Computed values

formula & space group & system & method & remark & result \\
\hline
orthorhombic Mg5La6Ag(010) surface & Cmmm & 16.5 Å slab & r²SCAN & - & electronic DOS in a window of about ±0.2 eV centered on the Fermi energy 1.195 states/eV per atom \\
gamma-SrRh2As2(101) surface & - & 15.2 Å slab & HISS & - & electronic DOS in a window of about ±0.2 eV centered on the Fermi energy 0.230 states/eV per atom \\
orthorhombic NiSi(100) surface & Pmmn & 8.8 Å slab & r²SCAN & - & electronic DOS in a window of about ±0.2 eV centered on the Fermi energy 0.376 states/eV per atom \\
monoclinic Au4Ag5In(100) surface & C2/m & 7.2 Å slab & r²SCAN & doubtful & electronic DOS in a window of about ±0.2 eV centered on the Fermi energy 0.233 states/eV per atom \\
rhombohedral BaCu & R-3m & - & r2SCAN+SOC & - & electronic DOS in a window of about ±0.2 eV centered on the Fermi energy 0.685 states/eV per atom; ⟨vF⟩ 3.467 10⁵ m/s \\
tetragonal ZrTiAs & I4/mmm & - & HSE06 & - & electronic DOS in a window of about ±0.2 eV centered on the Fermi energy 0.408 states/eV per atom \\
monoclinic Mg4CuIn(001) surface & C2/c & 9.9 Å slab & GAM & - & electronic DOS in a window of about ±0.2 eV centered on the Fermi energy 0.430 states/eV per atom \\
IrNi & I41/amd & (100) surface, 7.3 Å film & vdW-DF-C09 & - & electronic DOS in a window of about ±0.2 eV centered on the Fermi energy 1.538 states/eV per atom \\